Q: What does the study of a defect (r2SCAN+rVV10, against HSE06's band edges) give for H$_{\mathrm{i}}$ in monoclinic GeHg$_{4}$S$_{6}$ [Cc]?
A: The defect's formation energy in mid-gap, under the growth that favours it is 0.16 eV.